We ran MEAM (force field) on D022 VNi3 (+1.6% uniaxial deformation along [001], cell otherwise fixed) (remark: without LO-TO splitting) and found that its ω_max(Γ) is 414 cm-1.